monoclinic HfO2 (space group P21/c), strontium at the hafnium position paired with carbon at the oxygen position (Sr(Hf)–C(O))
functional: HSE06 hybrid DFT
remark: C_O–Sr_Hf(+4) may not be converged; the host may rearrange around C_O(+6); C_O(+6) may not be converged
binding energy (positive if they attract) (C_O(+6) + Sr_Hf(-2) → C_O–Sr_Hf(+4)): 3.37 eV